Calculated properties

compound; space group; theory; density of states within about 0.2 eV of the Fermi level [states/eV per atom]; shear modulus (Hill average) [GPa]; Young's modulus (Hill average) [GPa]; elastic constant C11 [GPa]; elastic constant C12 [GPa]; elastic constant C44 [GPa]
BaYPt4; F-43m; r²SCAN; 0.678; 47.99; 129.6; 197.5; 117.0; 53.95